Calculated properties

1. TlGaSeTe (#160), 2D slab, N = 4 layers: PBE+D3(BJ) cleavage energy Ecl 0.36 J/m2
2. Janus SnSSe, 2D slab, N = 3 layers: PBE+D3(BJ) cleavage energy Ecl 0.36 J/m2
3. ordered InBr0.5I0.5 (#38), 2D slab, 1L: DFT (LDA) cleavage energy Ecl 0.47 J/m2
4. litharge (PbO), 2D slab, N = 3 layers: DFT (LDA) cleavage energy Ecl 0.33 J/m2